Computed values

compound, system, functional, smallest angle between Sn–Cl and Sn–O bonds at the same Sn atom [deg], ∠(Cl–Sn–O)_max [deg], θ_O-Sn-O [deg]
gaseous SnCl3(hfac)⁻, "doublet, anion of: trichloro(hexafluoroacetylacetonato)tin", ωB97X-D3(BJ), 86, 172, 88